Simulation summary

Q: What does r²SCAN give for PaFeC2 [P4/nmm]?
A: The bulk modulus K is 220 GPa.